{"compound": "Si(100)-(2×1), with one H on each dimer atom", "system": "recoil ejection of SiH from the surface, kick 25° from the outward normal at a random open azimuth to the group SiH as a whole, which has 3 Si-Si bonds to the surface and whose Si lies 1.39 Å below the highest atom, 1.18 nm² cell at 0 K", "method": "r2SCAN molecular dynamics", "remark": "not checked against measurements", "estimated outward kinetic energy E_k retained by SiH after ejection by a recoil of 9.44 eV [eV]": 0.17, "estimated outward kinetic energy E_k retained by SiH after ejection by a recoil of 9.959 eV [eV]": 0.57, "estimated outward kinetic energy E_k retained by SiH after ejection by a recoil of 11.3 eV [eV]": 1.77}